| formula | symmetry | theory | result |
|---|---|---|---|
| triclinic C$_{12}$H$_{12}$Br$_{2}$Cl$_{2}$CuN$_{2}$ | P-1 | r²SCAN+rVV10 | hole effective mass at 14° from [01−1] 25 m₀ |
| rhombohedral francium lithium chromium fluoride (Fr$_{2}$LiCr$_{3}$F$_{12}$) | R-3m | r²SCAN+U | m* of holes parallel to the (001) plane 12 m₀ |
| PtF3 | R-3 | r²SCAN | m* of holes parallel to the (001) plane 2.9 m₀; hole eff. mass (c direction) 3.7 m₀ |
| Cs2GeS4 | C2/m | r²SCAN+rVV10 | hole effective mass along b 0.47 m₀; a-axis hole effective mass 2.9 m₀; hole effective mass perpendicular to the ab plane 41 m₀ |
| rhombohedral cesium silver cerium bromide (CsAg$_{2}$CeBr$_{6}$) | R3 | r²SCAN+U | m* of holes parallel to the (001) plane 3.2 m₀; hole eff. mass (c direction) 1.5 m₀ |
| tetragonal calcium cobalt nitride (CaCoN) | P4/mmm | r²SCAN | m* of holes parallel to the (001) plane 0.11 m₀; hole eff. mass (c direction) 5.4 m₀ |
| ScAl3N4 | Cm | r²SCAN | hole mass 4° off the c-axis 1.9 m₀; hole effective mass along b 5.7 m₀; hole effective mass at 4° from the normal to the bc plane 21 m₀ |
| rhombohedral lithium rhenium chloride (Li$_{2}$ReCl$_{6}$) | R-3 | r²SCAN+rVV10 | m* of holes parallel to the (001) plane 3.9 m₀; hole eff. mass (c direction) 4.8 m₀ |
| rhombohedral potassium sodium dysprosium chloride (KNa$_{2}$DyCl$_{6}$) | R3 | r²SCAN+rVV10 | m* of holes parallel to the (001) plane 18 m₀; hole eff. mass (c direction) 26 m₀ |
| orthorhombic francium thallium bromide (FrTl$_{4}$Br$_{5}$) | Immm | r²SCAN+rVV10 | hole effective mass along b 0.64 m₀; a-axis hole effective mass 0.66 m₀; hole eff. mass (c direction) 2.6 m₀ |
| monoclinic Na$_{2}$UO$_{2}$Se$_{2}$ | C2/m | r²SCAN | hole mass 12° off the c-axis 1.4 m₀; hole effective mass along b 2.3 m₀; hole effective mass at 12° from the normal to the bc plane 5.6 m₀ |
| monoclinic Tl$_{3}$UGe$_{2}$Te$_{6}$ | C2/m | r²SCAN+rVV10 | hole effective mass along b 0.82 m₀; hole effective mass at 18° from [101] 0.97 m₀; hole effective mass at 13° from [10−1] 1.2 m₀ |
| tetragonal radium nickel nitride (Ra$_{2}$NiN$_{2}$) | I4/mmm | r²SCAN | m* of holes parallel to the (001) plane 8.3 m₀; hole eff. mass (c direction) 46 m₀ |
| vergasovaite (Cu$_{3}$MoO$_{5}$(SO$_{4}$)) | - | r²SCAN | hole effective mass along b 1.1 m₀; hole eff. mass (c direction) 42 m₀ |
| monoclinic rubidium thallium chromium chloride (RbTl$_{2}$CrCl$_{6}$) | P2$_{1}$/c | r²SCAN+U+rVV10 | hole mass 3° off the c-axis 2.4 m₀; hole effective mass along b 5.4 m₀; hole effective mass at 3° from the normal to the bc plane 18 m₀ |
| RbK2InCl4 | P2/m, #10 | r²SCAN+rVV10 | hole eff. mass (c direction) 4.0 m₀; hole effective mass along b 6.9 m₀; hole effective mass along a* 14 m₀ |
| C7H7BBr2O4 | P-1 | r²SCAN+rVV10 | hole effective mass at 9° from the a axis 1.5 m₀; m$_{h}$* (10° from b*) 4.7 m₀; valence-band hole effective mass at an angle of 5° to the reciprocal axis c* 37 m₀ |
| hexagonal barium iron nitride (Ba$_{3}$FeN$_{3}$) | P6$_{3}$/m | r²SCAN | m* of holes parallel to the (001) plane 0.18 m₀; hole eff. mass (c direction) 0.59 m₀ |
| triclinic indium chromium fluoride (InCrF$_{3}$) | P-1 | r²SCAN+U+rVV10 | hole effective mass at 2° from the b axis 0.58 m₀; hole effective mass at 16° from [10−1] 9.1 m₀; hole effective mass at 24° from the normal to the bc plane 10 m₀ |
| tetragonal lithium molybdenum nitride (Li$_{6}$MoN$_{4}$) | P4$_{2}$/nmc | r²SCAN | m* of holes parallel to the (001) plane 1.2 m₀; hole eff. mass (c direction) 8.4 m₀ |
| triclinic C$_{9}$H$_{8}$O$_{4}$ | P-1 | r²SCAN+rVV10 | hole effective mass at 6° from [1−1−1] 7.0 m₀; hole effective mass at 19° from [110] 26 m₀; hole effective mass at 23° from [1−11] 42 m₀ |
| triclinic C$_{16}$H$_{15}$NOS | P1 | r²SCAN+rVV10 | hole effective mass at 15° from the a axis 5.4 m₀; hole effective mass at 8° from [01−1] 14 m₀; hole effective mass at 21° from [111] 44 m₀ |
| orthorhombic tin tungsten oxide (SnWO$_{4}$) | Pnna | r²SCAN | hole eff. mass (c direction) 2.4 m₀; a-axis hole effective mass 2.4 m₀; hole effective mass along b 4.2 m₀ |
| AgNiCl4 | P2/m | r²SCAN+U+rVV10 | hole mass 2° off the c-axis 0.75 m₀; hole effective mass along b 2.4 m₀; hole effective mass at 2° from the normal to the bc plane 12 m₀ |